* the reaction SiH4* → SiH3* + H* on Si-terminated PtSi(011) (axes b < a < c) precovered with 17.7 Pt per nm², 1.58 nm² cell: r2SCAN+rVV10//rev-vdW-DF2 (remark: not checked against measurements; an adsorbed state may be short-lived; it may split as it lands; a bond is so stretched that an adsorbate may be little more than its pieces) ΔrE for separately adsorbed species -2.02 eV
* β-Si3N4(0001) functionalized with 6.0 NH2 and 6.0 NH per square nanometer, reaction N-GaEt2* + NH3 + NH3 → N-GaEt(NH2)* + C2H6 + NH3 (co-reactant's ligand exchange; following N-H* + GaEt3 → N-GaEt2* + C2H6; the grafted Ga is bonded to one N and one NH2 of the surface), 1.50 nm² supercell: r2SCAN+rVV10 (remark: not checked against measurements; other bonds change too) energy of reaction ΔEr (reactants and products both separated) -0.38 eV, desorption energy of both products into the gas phase 0.45 eV
* AlH3Cl* → AlH2Cl* + H* step on the (001) face of Al/Cu-terminated η2-CuAl, indexed with b < c < a: r2SCAN+rVV10//rev-vdW-DF2 (remark: this method puts whole depositions too far uphill) ΔrE for separately adsorbed species 0.36 eV
* Y2Si2O7 (amorphous), reaction Si-O + HF → Si-F + H-O of one molecule with one Si-O bond, one site chosen for a low-lying TS, bond length 1.61 Å, attacked Si neighbors: 4 O, leaving O neighbors: 1 Si + 2 Y, angles to the bond: 88°, 141°: r2SCAN on r2SCAN+rVV10 geometries (remark: the same calculation in r2SCAN+rVV10 missed its lab check on reaction energies; a learned potential made the glass; other bonds change too; the search is unsure in glasses with a metal; the molecule splits at another bond first; the attacked bond doesn't fully break) reaction energy ΔE referenced to the isolated molecule and the bare glass, negative if favorable -0.30 eV
* fluorinated rutile SnO2 (110) facet with 9.3 × 10¹⁴ F atoms/cm², ligand transfer F* + AlCl2(CH3) → Cl* + AlFCl(CH3), which hands Cl to a top Sn atom (originally bonded to 5 O and 1 F), 1.29 nm² surface cell: r2SCAN+rVV10 (remark: not checked against measurements; sensitive to the slab's thickness; the product has a lower form) reaction energy at infinite separation of both reactants and products 1.29 eV, desorption energy of the gaseous reaction product 3.07 eV
* BH3* + Cl* → BH2* + HCl* over Ir(111) at an Cl precoverage of 7.8 per nm², surface cell area 1.03 nm²: r2SCAN+rVV10//rev-vdW-DF2 (remark: not checked against measurements; the layer rearranges into a higher form than its reference, and a lower one may exist; an adsorbed state may be short-lived; the search may have missed a lower arrangement of the layer) ΔrE for separately adsorbed species 0.17 eV
* surface reaction CH4* → CH3* + H* over Si-terminated CoSi2(111) with a preadsorbed CH3 density of 5.4 per nm², surface cell area 1.12 nm²: rev-vdW-DF2 (remark: not checked against measurements; the surface itself rearranges; the layer rearranges into a lower form than its reference) ΔrE for separately adsorbed species -0.52 eV
* reaction Rh(acac)(cod)* + O* → Rh(cod)* + CH3C(O)2CHC(CH3)O* on Rh(211), acac: acetylacetonate, cod: 1,5-cyclooctadiene: RPBE//rev-vdW-DF2 (remark: this method puts whole depositions too far uphill) ΔrE for separately adsorbed species 0.30 eV
* reaction Al(N(CH3)2)3I* → Al(N(CH3)2)3* + I* on Al/Cu-terminated θ-CuAl2(101): rev-vdW-DF2 (remark: this method puts whole depositions too far uphill) ΔrE for separately adsorbed species -0.38 eV
* dissociation of adsorbed H2 into 2 adsorbed H on Al/Rh-terminated RhAl(110) precovered with N(CH3)2 at 3.0 per nm², surface cell area 1.01 nm²: RPBE//rev-vdW-DF2 (remark: not checked against measurements; it may split as it lands) ΔrE for separately adsorbed species -0.56 eV
* La2Si2O7 (amorphous), reaction Si-O + H2 → Si-H + H-O of one molecule with one Si-O bond, at one typical 1.63 Å bond of the attacked SiO4 unit, leaving O shared by 1 Si and 2 La, its other bonds at 103° and 134° to this one: r2SCAN+rVV10 (remark: this method missed its lab check on reaction energies; a learned potential made the glass; other bonds change too; the search is unsure in glasses with a metal) reaction energy ΔE referenced to the isolated molecule and the bare glass, negative if favorable 2.13 eV
* carbon-doped oxide (SiCOH) with one CH3 for every three Si (amorphous Si30C10O55H30 model), reaction Si-CH3 + CH3OH → Si-OCH3 + CH4 of one molecule with one Si-CH3 bond, lowest-lying among such bonds considered: r2SCAN+rVV10 (remark: this method missed its lab check on reaction energies; the glass is a bond-switching model) ΔE_rxn (vs. free molecule + empty glass, by-product removed to the gas phase, negative = favourable) -1.41 eV
* *Al(CH3)2Cl + *NiCl2 → *Al(CH3)2Cl2 + *NiCl on Al-terminated NiAl(100): rev-vdW-DF2 (remark: this method puts whole depositions too far uphill) ΔrE for separately adsorbed species 0.36 eV
* mono-H-terminated Si(100)-(2×1) (one H bonded to each dimer atom), etch step Cl(g) → Cl (on its neighbour Si), with the surface's Si-Si parted (the first reaction of Cl• near the Si-Si back bond of (*Si)2(*SiH)SiCl), 1.18 nm² surface cell: RPBE//r2SCAN+rVV10 (remark: not checked against measurements; the path was followed in a higher electronic state; without the halogen atom's spin-orbit coupling) E(product) − E(separated reactants) -1.20 eV
* clean rutile GeO2(110) surface, etch step *OH + *OH → *O + H2O(g) (H2O forming from OH and a neighbouring OH; once the site has reacted with 2 HCl), 1.07 nm² surface cell: rev-vdW-DF2//r2SCAN+rVV10 (remark: not checked against measurements; sensitive to the slab's thickness; the initial surface may have a lower form) rxn energy (to sep. products) 2.95 eV, ΔE_rxn to the adsorbed (pre-desorption) products 1.28 eV
* CH2CHCH2–H bond-breaking step CH3CHCH2* → CH2CHCH2* + H* on Ni-terminated δ-Ni2Si(100) (b < a < c) with 13.4 Si nm⁻² preadsorbed, surface cell area 1.05 nm²: optB88-vdW//rev-vdW-DF2 (remark: not checked against measurements; the surface itself rearranges) ΔrE for separately adsorbed species 0.09 eV
* TeO2 (amorphous), reaction Te-O + HF → Te-F + H-O of one molecule with one Te-O bond, a single typical 2.13 Å bond between the attacked Te (bound to 4 O) and the leaving O (bound to 2 Te, bond angle 132°): PBE0-D3(BJ) on r2SCAN+rVV10 geometries (remark: the same calculation in r2SCAN+rVV10 missed its lab check on reaction energies; a learned potential made the glass; other bonds change too; the molecule splits at another bond first; the attacked bond doesn't fully break) reaction energy ΔE referenced to the isolated molecule and the bare glass, negative if favorable -0.11 eV
* MoBr2* dissociation to MoBr* and Br* on Mo/Si-terminated t-MoSi2(110): r2SCAN+rVV10//rev-vdW-DF2 (remark: this method puts whole depositions too far uphill) ΔrE for separately adsorbed species 0.71 eV
* hydroxylated bixbyite In2O3(111), OH_br density = 3.4 nm⁻² (br = bridging), reaction O-H* + O-InMe2* → (O)2InMe* + CH4 (later ligand exchange; following O-H* + InMe3 → O-InMe2* + CH4; the grafted In is bonded to one O and one OH of the surface), 1.78 nm² surface cell: r2SCAN+rVV10 (remark: not checked against measurements) E_rxn to the isolated products, best site sampled 0.34 eV
* Cl-covered Si0.5Ge0.5(100) surface (2×1, 1 Cl on each dimer atom), etch step (*Ge)(*Si)GeCl2 + H(g) → (*Si)GeHCl2 + *Ge• (H• breaking the Ge-Ge back bond; once the site has reacted with 1 Cl2), at a site with one Ge that starts bonded to Cl at 2.18, Cl at 2.27, Si at 2.44 and Ge at 2.52 Å, whose 2.52 Å bond breaks, 1.22 nm² cell: r2SCAN+rVV10 (remark: not checked against measurements; includes the strain of a crowded layer; one random arrangement of the alloy; other bonds change too) E(product) − E(separated reactants) -1.85 eV
* amorphous Al2O3 with 7.2 OH per nm², etch step *Al + *OH + HI(g) → *Al-I + H2O(g) (HI turning OH into H2O), 1.11 nm² cell: rev-vdW-DF2//r2SCAN+rVV10 (remark: not checked against measurements; one patch of a glass that a learned potential made; other bonds change too; the surface is metastable, as it has a lower form) reaction energy at infinite separation of both reactants and products 0.01 eV, reaction energy from the separated reactants to the adsorbed products, before desorption -0.55 eV
* Mo(110) with O chemisorbed in threefold hollow sites at θ_O = 0.5 ML, (2×1), etch step *Mo + *OH + HF(g) → *Mo-F + H2O(g) (HF turning OH into H2O; once the site has reacted with 1 HF), 1.12 nm² surface cell: r2SCAN+rVV10 (remark: not checked against measurements) overall reaction energy at the most favorable site found, separated reactants to separated products 0.10 eV
* Sc2O3 (amorphous), reaction Sc-O + HF → Sc-F + H-O of one molecule with one Sc-O bond, one typical site: 2.03 Å bond, attacked Sc with 6 O neighbors, leaving O with 4 Sc neighbors, angles to the bond 92°, 98° and 119°: r2SCAN+rVV10 (remark: this method missed its lab check on reaction energies; a learned potential made the glass; other bonds change too; the search is unsure in glasses with a metal; the molecule falls apart with no barrier; the attacked bond doesn't fully break; includes a lasting rearrangement of the glass) reaction energy ΔE referenced to the isolated molecule and the bare glass, negative if favorable -0.20 eV
* InGaZnO4 (amorphous), reaction Ga-O + CH3OH → Ga-OCH3 + H-O of one molecule with one Ga-O bond, at a 1.86 Å Ga–O bond taken as representative, attacked Ga coordinated to 5 O, leaving O to 2 Ga, 1 In and 1 Zn at angles of 91°, 100° and 158° to the bond: rev-vdW-DF2 on r2SCAN+rVV10 geometries (remark: the same calculation in r2SCAN+rVV10 missed its lab check on reaction energies; a learned potential made the glass; other bonds change too; the search is unsure in glasses with a metal; the attacked bond doesn't fully break; includes a lasting rearrangement of the glass) reaction energy ΔE referenced to the isolated molecule and the bare glass, negative if favorable 2.12 eV